{"formula": "δ-HfN", "xc": "GGA-PBEsol", "bulk modulus [GPa]": 294, "experiment": "bulk modulus = 306 GPa (rock salt, from single-crystal elastic constants)"}
{"formula": "rock-salt ZrC", "sg": "Fm-3m", "xc": "MACE-MPA-0 (machine-learned potential)", "bulk modulus [GPa]": 277, "experiment": "bulk modulus = 206 GPa (298 K)"}
{"formula": "rhombohedral Fe₆GeAs", "sg": "#166", "xc": "PET-OMat-S (machine-learned potential)", "bulk modulus [GPa]": 160}
{"formula": "rhombohedral GaBP₂", "sg": "#160", "xc": "PET-OMAD-S (machine-learned potential)", "bulk modulus [GPa]": 108}